| compound | space group | case | theory | remark | result | lab value |
|---|---|---|---|---|---|---|
| VSn | I4/mmm | (001) surface, 14.8 Å film | r2SCAN | - | γ<sub>surf</sub> 0.6 J m⁻² | - |
| Ta3Zn2N | P4132 | - | WC | - | calculated energy gap between occupied and unoccupied states 0.000 eV | - |
| ScAu<sub>3</sub>O<sub>6</sub> | P-1 | substitutional phosphorus on the oxygen site (PO) (site 2 of 3), 5.56% P | r2SCAN | - | total magnetization of the cell 1 μ_B; largest atomic spin magnetic moment 0.353 μ_B | - |
| Fe2P2O7 | C2/m | - | mBEEF | - | largest atomic spin magnetic moment 3.704 μ_B | - |
| Ta<sub>3</sub>W<sub>2</sub>Mo<sub>2</sub> | P-1 | (010) surface, 6.0 Å film | r²SCAN+SOC | - | density of states within about 0.2 eV of the Fermi energy 1.215 states/eV per atom | - |
| MoGeO2 | R-3m | - | r²SCAN+rVV10 | - | atomic volume 12 Å^3/atom | - |
| Mn2FeAl3 | P4/mmm | - | r2SCAN | - | magnetic moment 0.8 Bohr magnetons per atom | - |
| cesium dibromoiodide (CsIBr<sub>2</sub>) | R-3m | (11-20) surface, 12.8 Å film | WC | doubtful: it includes the strain energy of another functional's geometry | γ<sub>surf</sub> 0.1 J m⁻² | - |
| CsSnGaF<sub>6</sub> | P1 | neutral fluorine self-interstitial (F<sub>i</sub>), 27-atom cell, from the pure elements | SevenNet-l3i5 (machine-learned potential) | - | E<sub>form</sub> -2.2 eV | - |
| La5Ag4Sn | P4/mmm | (110) surface, 10.5 Å film | PBEsol | - | density of states within about 0.2 eV of the Fermi energy 1.152 states/eV per atom | - |
| CsCuF<sub>3</sub> | P4/mbm | (100) surface, 12.9 Å film | r2SCAN | - | IP 6.4 eV | - |
| ScPd6Pb2 | P-62m | - | HSE06 | - | atomic volume 18 Å^3/atom | - |
| Sn<sub>2</sub>S<sub>2</sub>SeTe | Pm | - | OFR2 | doubtful: the gap is so narrow that the bands may be crossed or inverted | calculated band-gap energy 0.1 eV | - |
| Nb<sub>2</sub>Pd<sub>9</sub>Zn | P4/mmm | - | HSE06 | doubtful: the average over energy may be far from the value at the Fermi level itself, and can even change the other way | density of states within about 0.4 eV of the Fermi energy 0.384 states/eV per atom | - |
| PtPd<sub>4</sub> | I4/m | (110) surface, 8.7 Å film | r2SCAN | - | γ<sub>surf</sub> 1.8 J m⁻² | - |
| RbLiSnBr<sub>6</sub> | P312 | - | r²SCAN50 | - | calculated band-gap energy 5.8 eV | - |
| V<sub>7</sub>Co<sub>6</sub> | R-3m | (10-11) surface, 8.0 Å film | HSE06 | - | workfunction 4.2 eV | - |
| L10 CoPt | P4/mmm | Ag substituting for Co, 1 in 16 | HSE06 | doubtful: it includes the strain energy of another functional's geometry | ΔE<sub>sub</sub> 0.9 eV | - |
| zinc tantalate (ZnTa<sub>2</sub>O<sub>6</sub>) | P4<sub>2</sub>/mnm | substitutional sulfur on the oxygen site (SO) (site 1 of 2), 2.08% S | DD-PBE0+SOC | - | calculated largest spacing between adjacent energy levels near the Fermi level 3.864 eV; calculated energy gap between occupied and unoccupied states 3.864 eV | undoped ZnTa2O6 (Pbcn): band gap = 4.36 eV |
| La<sub>2</sub>SnO<sub>5</sub> | Pbam | (010) surface, 9.7 Å film | r2SCAN | - | γ<sub>surf</sub> 1.4 J m⁻² | - |
| BaZn3Ga4 | P4/mmm | - | HISS | doubtful | density of states within about 0.4 eV of the Fermi energy 0.297 states/eV per atom | - |
| Ba<sub>2</sub>Ag<sub>3</sub>In<sub>4</sub>Ga | P-4m2 | neutral vacant silver site (VAg) (4-fold site), 30-atom cell | WC | - | density of states within about 0.4 eV of the Fermi energy 0.560 states/eV per atom | - |
| Mg<sub>4</sub>Rh<sub>2</sub>AuCu | R-3m | substitutional indium on the magnesium site (InMg) (14-fold site), 1 in 16 | HSE06 | - | density of states within about 0.4 eV of the Fermi energy 0.320 states/eV per atom | - |
| ordered Ba<sub>0.5</sub>Sr<sub>0.5</sub>Al | Cmcm | (110) surface, 4.4 Å film | r2SCAN | - | density of states within about 0.2 eV of the Fermi energy 0.693 states/eV per atom | - |